Simulation summary

r²SCAN run on low-density amorphous InGaZnO4 (4.75 g/cm³), Zn atom (bonded to 4 O; 3.73 Å from the defect) at an O vacancy (charge 0; the missing O was bonded to 2 Ga and 1 Zn; nearest metals Ga at 2.1 Å, Ga at 2.4 Å, Zn at 2.6 Å, In at 3.6 Å and In at 3.6 Å) (remark: not checked against measurements; a learned potential made the glass; with the core hole its sign may differ) finished: initial-state Zn 1s core-level binding energy shift relative to the Zn average in the defect-free film = 0.35 eV, ΔE_B(Zn 1s, initial state) with respect to the same site in the defect-free cell = -0.07 eV